Crystal	Space group	System	Functional	Result
W2N	P63/mmc	+4.5% biaxial strain in the (10-10) plane	r2SCAN+SOC	average volume per atom 13 Å³/atom
tetragonal PtLaSb	I4_1md	-	PBEsol	D(E) averaged from about 0.2 eV below to about 0.2 eV above EF 0.565 states/eV per atom; GH 22.82 GPa; VRH Young's modulus 63.76 GPa; elastic constant C11 134.0 GPa; elastic constant C12 76.18 GPa; elastic constant C13 85.24 GPa
I8Br3Cl	P1	-	r2SCAN+D3(BJ)	static relative permittivity 17
SrPtCuZn	R3m	+2.4% uniaxial strain along [1-100]	PBEsol	D(E) averaged from about 0.2 eV below to about 0.2 eV above EF 0.393 states/eV per atom; Fermi-surface average of vF 6.138 10⁵ m/s; elastic strain energy 3.874 meV per atom; uniaxial stress (+ tensile, − compressive) 2.361 GPa